Simulation summary

According to r2SCAN shifted to the HSE06 gap, CsLiThO₃ (space group Cmcm) has an a-axis refractive index at 589 nm of 1.90, a n (E ∥ b, λ = 589 nm) of 1.79 and a refractive index n_c at 589 nm of 1.83. According to r2SCAN meta-GGA, MgHfPt (space group P4/nmm) has a color coordinate L* of 84, a colour parameter a* of -4, a colour coordinate b* of 12 and a chroma C* of 12. According to r2SCAN+rVV10, BeSe₂O₅ (space group P1̄) has a Be–O nearest-neighbor distance of 1.62 Å and a Se–O nearest-neighbor distance of 1.66 Å. According to r2SCAN meta-GGA, MgZr₃Co₈ (space group R3m) has a zirconium 4d density of states at the Fermi energy per eV per zirconium atom of 0.59 and a cobalt 3d density of states at the Fermi energy per eV per cobalt atom of 1.08. According to r2SCAN meta-GGA, La3Co2Ni4 (space group C2/m) has an electric field gradient (EFG) V_zz at cobalt nuclei of -4.96 ×10²¹ V/m², a (V_xx − V_yy)/V_zz at the Co site of 0.67, a Co quadrupolar coupling magnitude of 50.4 MHz and a max. NQR freq. (Co) of 10.3 MHz. According to r2SCAN meta-GGA, La₆Ir₃Au₂ (space group C2/m) (remark: metallic, and in good metals electrons carry most of the heat) has a Pugh ratio (K/G) of 2.26, a v_l of 2.99 km s⁻¹, a speed of sound (transverse waves) of 1.58 km s⁻¹, a v_m of 1.76 km s⁻¹, a θ_Debye of 168 K and a minimum lattice thermal conductivity of 0.35 W/mK. According to r2SCAN meta-GGA, TiNbMoAl (space group F4̄3m) has a reflection dip wavelength λ_dip of 600 nm and a reflectance at the dip minimum of 52 %. At the r2SCAN meta-GGA level, SrPt₂In₂ (space group P2₁/m) shows a Pt 5d electron count per atom (filled states) of 9.2, an occupied Pt 5d band centre relative to E_F of -3.08 eV, an In 5s electron count per atom (filled states) of 1.3, an occupied In 5s band centre relative to E_F of -5.78 eV, an In 5p electron count per atom (filled states) of 2.2 and an occupied In 5p band centre relative to E_F of -3.03 eV.